{"formula": "Lu4ScGaAl2O12", "sg": "R3, rhombohedral", "case": "+2.4% uniaxial strain along [1-100]", "xc": "PBE", "remark": "doubtful: it includes the strain energy of another functional's geometry", "strain energy [meV atom⁻¹]": 0.465}